Zr₄S₅Se₃, two-dimensional crystal, in-plane strain: +1.6%, biaxial / DFT-PBEsol / electron affinity: 5.2 eV